DFT results

MnCr₃(PO₄)₆ (P1, no. 1) by r²SCAN+U -> incompressibility 66 GPa
Sr₁₀Al₄Si₆O (Immm, no. 71) by r²SCAN -> incompressibility 44 GPa
Sb₅Se (Imm2, no. 44) by r²SCAN+rVV10 -> incompressibility 43 GPa
Gd₃CuO₆ (P1̄, no. 2) by r²SCAN -> incompressibility 138 GPa
Ba₃Ca₂Mg₃ (Immm, no. 71) by r²SCAN -> incompressibility 16 GPa
Sc₂FeCo₂ (Immm, no. 71) by r²SCAN -> incompressibility 115 GPa
AgCuHgGeS₄ (I4̄, no. 82) by r²SCAN -> incompressibility 69 GPa
Sr₄CrTa₃O₁₂ (Im3̄m, no. 229) by r²SCAN+U -> incompressibility 190 GPa
CuAl8 (I4/mmm) by r²SCAN -> incompressibility 100 GPa
NiGaTe (R3̄m, no. 166) by r²SCAN+rVV10 -> incompressibility 54 GPa
Th₂N₂Te (I4/mmm, no. 139) by r²SCAN -> incompressibility 84 GPa
C₂₀H₃₈N₂O₈ (P1̄, no. 2) by r²SCAN+rVV10 -> incompressibility 13 GPa
Mg₃Ir₄Sn (Pmmm, no. 47) by r²SCAN -> incompressibility 174 GPa
BaCa₅Te₆ (C2/m, no. 12) by r²SCAN+rVV10 -> incompressibility 40 GPa
La2FeAuC (P4/mmm) by r²SCAN -> incompressibility 87 GPa
Bi₁₂SnO₂₀ (I23, no. 197) by r²SCAN -> incompressibility 60 GPa